Calculated properties

With PBEsol on HSE06 geometries, we obtain for the Si–N complex (SiLa–NO) in hexagonal La2O3 (charge -1, spin 1/2, on the O site with 4 La at a mean 2.39 Å, about C1 symmetry, nucleus: La with 7 O at 2.40 to 2.91 Å, 3.81 Å from the atom with the most spin) (remark: this charge is never the stable one; the cell is far too small for this state; the isotropic part lacks core polarization) a ¹³⁹La Fermi contact hyperfine coupling of 35.6 MHz and an anisotropic HF constant b of ¹³⁹La (defined by A∥ = a + 2b) of 10.2 MHz.